DFT results

DD-PBE0 on HSE06 geometries gives Se incorporated on the O sublattice in monoclinic ZrO2 in P21/c (charge +1, spin 1/2, on the O site with 3 Zr at a mean 2.09 Å, about C1 symmetry, nucleus: Se with 2 O at 2.42 to 2.58 Å and 4 Zr at 2.52 to 2.95 Å, part of the defect and with the most spin) (remark: this charge is never the stable one; the isotropic part lacks core polarization) an isotropic ⁷⁷Se hyperfine coupling a of -2.58 MHz and an axial ⁷⁷Se hyperfine coupling b (A∥ = a + 2b) of 314 MHz.
r2SCAN with HSE06 band edges predicts that interstitial Ag in B4C in Cm (remark: a lower state may be missing) has a highest stable charge of 1 e.
HSE06 on r2SCAN geometries gives a Zn atom (bonded to 4 O; 3.76 Å from the defect) at an O vacancy (charge 0; the missing O was bonded to 2 In, 1 Ga and 1 Zn; nearest metals Ga at 1.6 Å, In at 1.9 Å, Zn at 2.3 Å, In at 2.7 Å and Ga at 3.0 Å) in non-crystalline In–Ga–Zn oxide with [In]:[Ga]:[Zn] = 1:1:2 (remark: such values missed their lab check; a learned potential made the glass; includes a lasting rearrangement of the glass) a quadrupole coupling C_Q of ⁶⁷Zn of -23.1 MHz.
r2SCAN ΔSCF on r2SCAN+rVV10 geometries predicts that a surface Hf atom (bonded to 7 O, and to N of the adsorbate; 1.8 Å below the adsorbate-free surface's top heavy atom) beside intact adsorbed NH on hydroxylated m-HfO2(-111) slab with 2.3 singly coordinated and 2.3 bridge-bonded OH groups per nm² of surface (adsorbate coverage of 0.76 per nm²) (remark: its lab check passed, but had no case like this; its calibration, in a metal, may not carry over; less sure for a transition metal in a compound) has a core-level Hf 4f7/2 binding energy (from the vacuum level of the adsorbate-free surface, calibrated to one measured line) of 21.44 eV.
r2SCAN ΔSCF gives Zr incorporated on the La sublattice next to an O-site vacancy in hexagonal La2O3 in P-3m1 (charge +3, on the O site with 4 La at 2.37 to 2.45 Å, atom: Zr with 6 O at 2.14 to 2.18 Å, part of the defect) (remark: such values missed their lab check, which had only other elements) a core-level Zr 3d binding-energy shift (relative to Zr on La's site at charge +1) of 0.04 eV, an initial-state part of the Zr 3d shift (relative to Zr on La's site at charge +1) of -0.05 eV and a final-state (screening) part of the Zr 3d shift (relative to Zr on La's site at charge +1) of 0.09 eV.
r2SCAN on HSE06 geometries predicts that Ir incorporated on the In sublattice in bixbyite In2O3 in Ia-3 (charge +2, spin 1, on the In site with 6 O at a mean 2.18 Å, about Ci symmetry, nucleus: O with 1 Ir at 2.01 Å and 3 In at 2.23 to 2.28 Å, 2.01 Å from the atom with the most spin, mean of 2 alike) (remark: in a test radical the isotropic part was over 25% off the all-electron value) has an isotropic ¹⁷O hyperfine coupling a of -2.87 MHz and an axial ¹⁷O hyperfine coupling b (A∥ = a + 2b) of -3.66 MHz.
r2SCAN+rVV10//rev-vdW-DF2 gives Mo(N(CH3)2)4 adsorbed on Mo(110) precovered with 9.1 CO per nm² (1.75 nm² surface supercell) (remark: the same calculation in rev-vdW-DF2 missed its lab check on clean surfaces; an adsorbed state may be short-lived; it binds differently on the clean surface) a change in adsorption energy from the clean surface (positive if weaker) of 1.40 eV.
rev-vdW-DF2 gives an ordered monolayer of the sulfonic acid C8H18O3S (R-SO3H → RSO3* + H*, R = octyl, H* on a surface anion) on bare tetragonal SrTiO3(001), TiO2-ended (2-molecule cell, 2.2 molecules/nm²) (remark: this kind of calculation missed its lab check; such changes were mostly too negative) a change in work function on coating (the step in the vacuum level, with no band bending) of -0.08 eV.
HISS predicts that H_i near the interfaces of the ZrO2/SiO2/Si(001) stack (1.4 Å into the amorphous ZrO2 from interface 3, the second interface of SiO2 with ZrO2, bonded to 1 O at charge +1, bonded to 2 Zr at charge -1, Fermi level at the VBM of Si, against H2 molecules) (remark: one site in one model; not checked against measurements) has a formation energy (charge +1) of -0.60 eV.
r2SCAN+rVV10 predicts that a free-standing (010) film of 6 cation layers cut from polar orthorhombic (Pca21) ZrO2 (polar axis c, 2×1 cell, bare, doped with 2 Al for Zr and 1 O vacancy per 54 Å² cell, dopants in the second cation layer) (remark: not checked against measurements) has a mean effective coordination number of Al of 4.5, a mean bond length of Al of 1.833 Å, a mean Bader charge of Al of 2.49 e, a shortest distance from Al to Al of 3.25 Å, a shortest distance from Al to O vacancy of 2.15 Å and a mean change in the bond vectors far from the dopants of 0.02 Å.
LAK on r2SCAN geometries gives the Ia-3 phase of In2O3 with cerium incorporated at 3.12% of its indium sites (9.5×10²⁰ dopants per cm³) (ordered array of neutral impurities, 6 nearest-neighbor O, pure host's r2SCAN lattice, local symmetry 2, spin-orbit coupling neglected) (remark: not checked against measurements; another form is close in energy, and other methods may prefer it; dopant states pin the Fermi level, so the carrier count is an estimate) a mean energy of the second-lowest majority-spin Ce f level in the conduction band (above the valence band edge) of 4.15 eV, a bottom of the second-lowest majority-spin Ce f level in the conduction band (above the valence band edge) of 3.72 eV, a top of the second-lowest majority-spin Ce f level in the conduction band (above the valence band edge) of 4.55 eV, a filling of the second-lowest majority-spin Ce f level in the conduction band of 0.0 % and a share on Ce of the second-lowest majority-spin Ce f level in the conduction band of 86 %.
ωB97M-V/SMD//B3LYP-D4 with no outer waters gives the aqueous conversion of [Co(C2H3O2)3(H2O)3]⁻ (octahedral, quartet, ligand bound by 3 carboxyl O) to [Co(C2H3O2)3(H2O)2]⁻ (octahedral, quartet, ligand bound by 4 carboxyl O) (balanced by liquid water; ligand, in any protonation state: acetate) (remark: not checked against measurements) a standard Gibbs energy change at 25 °C of -1.7 kJ/mol.
optB88-vdW//rev-vdW-DF2 predicts that CHCHCHCHCHC* → CHCCHCHCHC* + H* on Al/Ru-terminated RuAl(110) (remark: the same calculation in rev-vdW-DF2 missed its lab check) has an activation barrier from the adsorbed reactant of 0.55 eV.
rev-vdW-DF2//r2SCAN+rVV10 predicts that the reaction Ga(HCOO)2* + F* → Ga vacancy + GaF(HCOO)2(g) at a top Ga atom (originally bonded to 6 F) on GaF3(01-12) surface at a six-coordinate site (surface unit cell of 2.01 nm²) (remark: not checked against measurements; a state may be metastable) has a desorption energy of the etch product of 4.43 eV.
HSE06-D3(BJ)//r2SCAN+rVV10 with a ωB97M-V cluster correction predicts that the reaction O-AlMeCl* + H2O → O-AlMe(OH)* + HCl (co-reactant's ligand exchange; following O-H* + AlMe2Cl → O-AlMeCl* + CH4; the grafted Al is bonded to one O and one OH of the surface) on α-cristobalite SiO2(101) with a single-silanol surface concentration of 4.9 × 10¹⁴ cm⁻² (1.63 nm² surface cell) (remark: not checked against measurements; includes a rearrangement of the surface) has an adsorption energy before reaction (negative if bound) of -1.09 eV.
HSE06 ΔSCF predicts that a Si atom (bonded to 3 O at 1.66 to 1.71 Å and 1 Hf at 3.08 Å; 1.3 Å from the defect's centre; 0.7 Å into the amorphous SiO2 from the interface) at an O vacancy (charge 0; 0.6 Å into the amorphous SiO2 from the interface) in a stack of monoclinic HfO2(001) on amorphous SiO2 (remark: atoms' shifts narrowly missed their lab check; one small model of the interface; the frozen core made Si's shifts 12% too large in test molecules) has a core-level Si 2p binding-energy shift (relative to the same atom without the defect) of -1.32 eV.
r2SCAN gives Cu incorporated on the B sublattice in c-BN (total magnetic moment 1 μB for q = -1 and 0 μB for q = -2) (remark: such values missed their lab check) a relaxation energy (charge -1, from the geometry of charge -2) of 0.41 eV, a Huang Rhys factor (charge -1, from the geometry of charge -2) of 3.5, an effective phonon energy (charge -1, along the -1/-2 configuration coordinate) of 99 meV, a relaxation energy (charge -2, from the geometry of charge -1) of 0.41 eV, a Huang Rhys factor (charge -2, from the geometry of charge -1) of 3.5 and an effective phonon energy (charge -2, along the -1/-2 configuration coordinate) of 102 meV.
harmonic transition-state theory on r2SCAN+rVV10//rev-vdW-DF2 gives surface decomposition of Al(C2H5)3Cl* to Al(C2H5)3* + Cl* on the Al termination of NiAl(100) (remark: the same calculation in rev-vdW-DF2 missed its lab check on barriers) a log10 of the forward rate constant in s⁻¹ (200 °C) of 5.8, a log10 of the forward rate constant in s⁻¹ (300 °C) of 7.1, a log10 of the forward rate constant in s⁻¹ (400 °C) of 8.1 and a log10 of the backward rate constant in s⁻¹ (300 °C, per site at unit coverages) of 5.6.
LAK on r2SCAN geometries gives an O atom (bonded to 1 In and 2 Ga at 1.87 to 2.21 Å) in InGaZnO4 quenched into the amorphous state at 3 K ps⁻¹ (defect-free, melt-quenched sample 6) (remark: such values missed their lab check; a learned potential made the glass) a quadrupole coupling C_Q of ¹⁷O of 2.74 MHz.
r2SCAN+rVV10 predicts that the etch step (*Si)3SiBr + H2O(g) → (*Si)2SiBr(OH) + *SiH (H2O breaking the Si-Si back bond) on H/Si(111) at a coverage of one H on every top-layer Si atom (1.15 nm² supercell) has a zero-point correction to the adsorption energy before reaction of 0.04 eV and a zero-point correction to the reaction energy (from the separated reactants to the product) of 0.02 eV.
PBEsol on r2SCAN+rVV10 geometries gives a short-circuited RhAl/PbZr0.5Ti0.5O3/RhAl (001) heterostructure with Rh-terminated RhAl and with PbZr0.5Ti0.5O3 in the tetragonal P4mm phase (17 cation planes thick, ending in PbO, ordered alloy, CsCl-type RhAl strained to fit the film, abrupt single-domain model) (remark: the same calculation in HSE06 missed its lab check; the electrode is strained by up to 5.2%) an electron barrier (interface that the polarization points away from) of 1.25 eV, an electron barrier (interface that the polarization points toward) of 0.79 eV, a hole barrier (interface that the polarization points away from) of 1.15 eV and a hole barrier (interface that the polarization points toward) of 1.61 eV.
PBEsol gives polar Pca2₁ HfO2 containing In on 6.25% of cation sites together with compensating O-site vacancies on 1.56% of O sites (Hf30In2O63 SQS (one configuration), (001) film strained biaxially by -2%, collective polarization reversal with role reversal of polar and spacer layers) (remark: not checked against measurements) a switching barrier of 64.9 meV per formula unit, an energy of the reversed state relative to the start, with the dopants left in place of 13.5 meV per formula unit and a spontaneous polarization (half the charge switched along c) of 55.9 μC/cm².
HSE06 predicts that Mg incorporated on the Si sublattice next to Sc incorporated on the Si sublattice in 4H-SiC (4H polytype, charge -1, spin 1, on the hexagonal site of Si and the quasi-cubic site of Si, about C1 symmetry, nucleus: Sc with 4 C at 2.10 to 2.18 Å, part of the defect, 2.1 Å from the atom with the most spin) (remark: not checked against measurements; the ground state is unsure) has a quadrupole coupling eQVzz/h of ⁴⁵Sc of 9.91 MHz and a field-gradient asymmetry η of 0.24.
HISS predicts that a triply O-backbonded Ge dangling bond near the interface of nitrogen-incorporated GeO2 on Ge(001) (5.1 Å into the amorphous GeO2 from interface 1, total charge 0, reaction: Ge• + HF → Ge-F + H) (remark: one path at one site in one model; an end point may not be fully relaxed; not checked against measurements) has a reaction energy from separated reactants to separated products of 0.50 eV.
r2SCAN ΔSCF on r2SCAN+rVV10 geometries gives an Al atom (bonded to 3 C, and to N of the surface) of intact adsorbed AlMe3 on TiN(111), with a full layer of NH in the places of the next N (coverage 1.08 per nm²) (remark: not checked against measurements; an idealized termination) an initial-state part of the Al 2p3/2 shift (relative to Al bonded to 3 C in gaseous AlMe3, after adding the adsorbate-free surface's work function) of -2.17 eV.
r2SCAN+rVV10 predicts that free-standing defect-free H-phase WSe2 monolayer with one Ti adatom, at 4% biaxial tensile strain (adsorbed state, relaxed) (remark: this method missed its lab check) has a distance from the sheet's mid-plane of 3.04 Å.
r2SCAN gives Ag diffusion by exchange with a vacancy in NiSi2 in Fm-3m (substitutional on the Si site, paired with V_Si) a Bader charge of Ag (at the transition state) of -0.15 e, a magnetic moment of Ag (at the transition state) of 0 μB, a relaxation volume (at the transition state) of -3.2 Å³, a shortest Ag-Ni distance (at the transition state) of 2.51 Å and a shortest Ag-Si distance (at the transition state) of 2.63 Å.
HSE06 on r2SCAN geometries predicts that an O atom (bonded to 1 In and 3 Zn; 3.51 Å from the defect) at an O vacancy holding one H (charge +1; as H on metal; the missing O was bonded to 1 In, 1 Ga and 1 Zn; nearest metals Ga at 1.9 Å, Zn at 2.2 Å, Zn at 2.7 Å, In at 3.0 Å and Ga at 3.7 Å) in non-crystalline In–Ga–Zn oxide with [In]:[Ga]:[Zn] = 2:1:2 (remark: such values missed their lab check; a learned potential made the glass) has a quadrupole coupling C_Q of ¹⁷O of -2.33 MHz.
r2SCAN predicts that an O atom (neighbours In at 2.04 Å (which has 5 O), In at 2.06 Å (6 O), In at 2.10 Å (5 O); 2.69 Å from the defect) at an O vacancy (charge 0; the missing O was bonded to 3 In and 1 Ga; nearest metals In at 1.7 Å, Ga at 1.8 Å, In at 2.2 Å, In at 2.6 Å and Ga at 3.0 Å) in amorphous In-Ga-O with In:Ga = 1:1 (remark: not checked against measurements; a learned potential made the glass; with the core hole its sign may differ) has an initial-state O 1s binding-energy shift (relative to its element's mean in the defect-free film) of -0.39 eV and an initial-state O 1s binding-energy shift (relative to the same atom without the defect) of 0.33 eV.
PBEsol gives Ga_i migration in fluorite CaF2 (path: the lowest for long-range travel, charge +3) (remark: depends on the cell's size; not checked against measurements) a migration barrier of 1.66 eV, a migration volume (positive if pressure raises the barrier) of 14.5 Å³, a slope of the migration barrier with tensile biaxial strain in the (001) plane (minimum over orientations) of -168 meV/%, a slope of the migration barrier with tensile biaxial strain in the (001) plane (maximum over orientations) of -62 meV/%, a slope of the migration barrier with tensile strain under uniaxial stress along [110] (minimum over orientations) of -168 meV/% and a slope of the migration barrier with tensile strain under uniaxial stress along [110] (maximum over orientations) of 82 meV/%.
ωB97X-D3(BJ) predicts that the complex of the products Hf(N(CH3)2)I3 and Al(N(CH3)2)2I formed in the gas-phase ligand exchange of HfI4 with Al(N(CH3)2)3 (S = 0) has an entropy at 298 K and 1 bar relative to the separated reactants of -207.4 J/(mol K), a Hf-N distance (additional bond between the two reactants) of 2.24 Å, a Hf-N Mayer bond order (additional bond between the two reactants) of 0.67 and a total Hirshfeld charge on the first reactant's atoms of -0.12 e.
ωB97M-V/C-PCM//B3LYP-D4 predicts that the aqueous cleavage of the Zr-O bond of Zr(OH)F2-OZr(OH)3 (a cluster model of ZrO2) by H2O2 (keeping its O-O bond) (3 further explicit waters, etchant at 1 mol/L, a path on which the metal first binds the new group) (remark: this method missed its lab check; includes the metal's uptake of water; the metal may hold too few waters; forms with a further bridge, which can be much lower, were left out) has a Gibbs energy of the reactant complex relative to the separated reactants (25 °C) of -120.6 kJ/mol, a Gibbs energy of the first transition state relative to the separated reactants (Zr-O forms, 25 °C) of -107.3 kJ/mol, a Gibbs energy of the first intermediate relative to the separated reactants (with the bond whole and a new group other than water on the metal, 25 °C) of -140.5 kJ/mol, a Gibbs energy of the second intermediate relative to the separated reactants (with the bond whole and a new group other than water on the metal, 25 °C) of -167.4 kJ/mol, a Gibbs energy of the third transition state relative to the separated reactants (2 H transfers, 25 °C) of -88.8 kJ/mol and a Gibbs energy of the third intermediate relative to the separated reactants (with the bond whole and a new group other than water on the metal, 25 °C) of -173.0 kJ/mol.